DFT results

formula & symmetry & system & theory & remark & result \\
\hline
Nb$_{3}$WMo$_{2}$ & No. 8 & - & PET-OMat-S (machine-learned potential) & - & bulk modulus 217 GPa \\
CaTlSbCl$_{6}$ & No. 149 & - & PBEsol & - & cell volume per atom 31.6 A^3/atom \\
PdNb2Te6 & C2/m & sheet, 1 layer & rVV10 & - & work function Φ 4.80 eV \\
Ta4Mo & - & (100) film, about 11 Å thick ({210} on the underlying cubic axes) & vdW-DF2 & - & work function Φ 4.31 eV \\
BaGaGeSb3 & P21/m & - & HSE06 & - & DOS near E$_{F}$ (about ±0.4 eV) 0.123 states/eV per atom \\
CoPtNi$_{3}$Al$_{3}$ & No. 99 & point defect V$_{\mathrm{Co}}^{0}$, 32-atom supercell & r2SCAN & - & average outward relaxation of the first-neighbor shell around the defect -0.051 Å; largest displacement magnitude among host-lattice atoms 0.074 Å \\
LaRhGa & No. 194 & (11-20) surface plane, 8.7 Å thick film & r2SCAN & doubtful: the cells may differ in a second way, such as a distortion that only some of them made, so their differences needn't come from the stated change & surface formation energy 1.17 J/m2 \\
ScAl$_{5}$N$_{6}$ & No. 157 & - & PBEsol & - & bulk modulus 189 GPa \\
La$_{4}$Y$_{2}$SbP$_{3}$ & No. 38 & - & PET-OMAD-S (machine-learned potential) & - & heat of formation -1.18 eV/atom \\
La2Pd3AlSi4 & P-4m2 & neutral H interstitial, 40-atom cell, from the pure elements & PBEsol & - & formation enthalpy 0.32 eV \\
MnPtSe2S2 & P2/m & - & r2SCAN+rVV10 & not the ground state; doubtful: the cell and its end members may not have kept one structure & enthalpy of mixing ΔH$_{mix}$ from the P2/m end members MnPtSe$_{4}$ and MnPtS$_{4}$ 7.097 meV/atom \\
SrAlSiH & - & slab cut parallel to the (11-20) plane, thickness: approx. 8 Å & PBEsol & - & electron affinity (EA) 3.57 eV \\
Ba$_{2}$CaB$_{2}$S$_{6}$ & No. 12 & (100) surface plane, 5.0 Å thick film & HSE06 & - & VBM depth below vacuum 4.82 eV \\
Rb$_{2}$NaAs & No. 194 & point defect Sn$_{\mathrm{As}}$, site fraction 1/8 & mBEEF & - & total magnetic moment per cell 1 Bohr magnetons; largest single-site spin moment (m$_{max}$) 0.270 Bohr magnetons \\
Cs$_{2}$CaI$_{4}$ & No. 139 & (100) surface plane, 15.1 Å thick film & HISS & - & computed lowest direct band-gap energy E$_{dir}$ 4.995 eV \\
Sb$_{6}$S$_{4}$Te$_{5}$ & - & point defect Te$_{\mathrm{S}}^{0}$ (site 1 of 4) in a sheet, 30-atom supercell & HSE06 & - & computed largest gap near E$_{F}$ 1.184 eV; computed energy gap between occupied and unoccupied states 1.184 eV \\